Simulation summary

silicon-rich a-SiN:H ([H] = 13 at.%, cell composition Si₅₂N₅₆H₁₆), reaction Si-H + H2O → Si-OH + H2 of one molecule with one Si-H bond, at one 1.48 Å bond picked as typical, with the attacked Si bonded to 1 H, 2 N and 1 Si, and the leaving H to 1 Si by PBE0-D3(BJ) on r2SCAN+rVV10 geometries (remark: the glass is a bond-switching model) -> computed Γ-point band gap of the cell before the molecule is introduced 4.09 eV, computed Γ-point electronic gap of the cell in the initial state (molecule in place, not yet reacted) 4.10 eV, computed HOMO–LUMO gap of the transition-state cell at Γ 4.09 eV, computed Γ–Γ gap of the periodic cell in the product configuration 4.11 eV